First-principles data

Zr2AgCu (P4mm) | MS-PBEl | formation energy: -0.15 eV/atom
TlHBr (Immm) | PBEsol | formation energy: -0.57 eV/atom
Cu₃CoTi₄ (P4mm) | r2SCAN | formation energy: -0.10 eV/atom
ordered Cd₀.₂Hg₀.₈Se₀.₈Te₀.₂ (I4̄m2) | r2SCAN | formation energy: -0.34 eV/atom
AlIn₆As₆Sb (R3m) | r2SCAN | formation energy: -0.36 eV/atom
LaTlSTe (R3m) | WC | formation energy: -1.34 eV/atom
Ge₁₃C (I4̄m2) | PBEsol | formation energy: 0.19 eV/atom
Al₄Cu₂Pt (Cmmm) | PBEsol | formation energy: -0.47 eV/atom